Computed values

1. Ba2FeNbO6 [P4/mmm], +1.2% shear strain between [100] and [001]: GGA-PBE magnetization M 0.42 μB/atom
2. CoNiCu [P3m1, trigonal], -2% uniaxial strain along [1-100]: GGA-PBE magnetization M 0.72 μB/atom